DFT results

Ti4NbGa3 [I4/mmm], Al substituting for Ga (14-fold site), 1 in 12 by PET-MAD-S 1.6 (machine-learned potential) (remark: doubtful: it relaxed to a cell whose proportions differ from the given one's by over 8%) → ΔE_sub 0.20 eV
CuMgCa(10-10) [P-62m, #189], 19.5 Å thick film by HSE06 → calculated E_gap 0.00 eV
Zn2SeTe [Cm], (010) surface, 4.1 Å film by HSE06 → specific surface energy 0.22 J m⁻²
hexagonal ZnTe [P63mc, #186], point defect Sn_Zn, substituted fraction x = 1/18 by r2SCAN → ΔE_sub 1.89 eV
Cu5YLa4 [P4/mmm, #123] by PET-OMat-S (machine-learned potential) → formation enthalpy -0.15 eV per atom
Si6CGe5 [C2] by r2SCAN → lattice parameter a 11.89 Å, lattice constant b 5.334 Å, c-axis lattice parameter 7.560 Å
NaCsSe [P4/nmm, #129], neutral point defect H_i, 24 atoms per supercell, pure elements as reference by vdW-DF-cx (remark: doubtful: it includes the strain energy of another functional's geometry) → E_f 1.68 eV
monoclinic WCoSr2O6, neutral point defect W_Co, 40 atoms per supercell, pure elements as reference by r2SCAN (remark: doubtful: the cell isn't fully relaxed) → E_f 0.23 eV
cubic perovskite SrFeO3 [Pm-3m], Co substituting for Fe, 1 in 8 by vdW-DF2 (remark: doubtful) → total spin magnetic moment of the cell 24.91 μ_B
ordered Sc0.75In0.25N [Cmmm, #65], point defect Ti_Sc (site 3 of 3), substituted fraction x = 1/12 by HSE06 → calculated widest band gap in the vicinity of the Fermi level 1.476 eV, calculated energy gap between occupied and unoccupied states 0.000 eV
RhTeBr [C2/m, #12], 2D slab, N = 2 layers by HSE06+D3 → calculated lowest direct band-gap energy E_dir 1.884 eV
GaCuPdY3Mg3 [P3, #143], neutral point defect Y_i, 27-site supercell by HSE06 → density of states within about 0.4 eV of the Fermi energy 0.517 states/eV per atom
Cu3Ti4O12 [Im-3, #204], neutral point defect O_i, 38 atoms per supercell, pure elements as reference by PBEsol → E_f 1.52 eV
Ca3Pt7Zn2 [C2/m], Ag substituting for Zn, 1 in 6 by MACE-MPA-0 (machine-learned potential) → ΔE_sub 1.20 eV
chalcopyrite ZnSnP2 [I-42d], Mo substituting for Zn, 1 in 8 by PBEsol → ΔE_sub 1.77 eV
AlGa2BAs4(11-20) [R3m, #160], 7.7 Å thick film by sX-LDA → ionization potential 5.60 eV